First-principles data

LDA run on VMoC2 (R3m, No. 160) finished: density of states N(E) averaged over approximately EF ± 0.2 eV = 0.493 states/eV per atom, average band velocity magnitude at EF = 3.663 10⁵ m/s